α-quartz SiO2(10-10) with 7.6 vicinal silanols per nm², after replacing 5.3 OH per nm² by F, surface unit cell of 1.31 nm² by r²SCAN+rVV10 -> number of broken back bonds in the cell 0
initially bare diamond(100), with symmetric dimers (2×1), after adsorbing 1.0 HCl per nm², surface unit cell of 1.01 nm² by r²SCAN+rVV10 (remark: r2SCAN+rVV10's magnetism here may be an artefact) -> number of broken back bonds in the cell 0
previously adsorbate-free (110) face of rutile-structure GeO2 in which 2 chlorine atoms take the place of each of 1.9 oxygen atoms per nm², surface unit cell of 1.07 nm² by r²SCAN+rVV10 (remark: sensitive to the slab's thickness) -> number of broken back bonds in the cell 0
restructured bare (0001) surface of β-Si3N4 following adsorption of 2.7 chlorine atoms per square nanometer, surface unit cell of 1.50 nm² by r²SCAN+rVV10 (remark: a rebuilt layer, which a real surface needn't reach) -> number of broken back bonds in the cell 11